HISS run on O vacancy with added N near the interface of amorphous Al2O3 on ZnO(11-20), at a depth of 0.5 Å in amorphous Al2O3 from interface 1 (remark: one site in one model; the same calculation in HSE06 missed its lab check) finished: thermodynamic charge transition level ε(0/-1) referenced to the ZnO valence band maximum = 2.68 eV